DFT results

With SevenNet-0 (machine-learned potential), we obtain for Ti2PdB2 (Cmmm) (remark: doubtful: it relaxed to a cell whose proportions differ from the given one's by over 8%) a lowest optical-branch frequency at the BZ center (negative for an imaginary mode) of 84.57 cm⁻¹.
With DFT (PBEsol), we obtain for Al4PAs3 (I-42m) an electron band mass of 0.30 m0.